Calculated properties

Formula & Space group & Functional & Energy relative to the composition-weighted average of LaSnO and LaPbO in their P4/nmm forms [meV atom⁻¹] \\
\hline
La4Sn3PbO4 & I4mm & TM & 2.090 \\